Calculated properties

tetragonal CdSc2ZrO (P4/mmm, tetragonal), at the lattice parameters of MgSc2ZrO by DFT-PBEsol (remark: without LO-TO splitting) => highest zone-center phonon 473 cm⁻¹
K2SrCdBiSb (I212121), on the lattice of K2CaCdBiSb by DFT-HSE06 => theoretical band gap 0.96 eV
rhombohedral Ti3W3Au2 (R32, rhombohedral) by PET-MAD-S 1.6 (machine-learned potential) => elastic constant C44 101.4 GPa, Poisson's ratio (Hill average) 0.298, longitudinal speed of sound in a polycrystal 4.760 km/s, transverse speed of sound in a polycrystal 2.551 km/s, elastic Debye temperature 335.9 K
PdSbAs (Pmn21), -0.8% biaxial strain in the (001) plane by DFT (LDA) => theoretical band gap 0.00 eV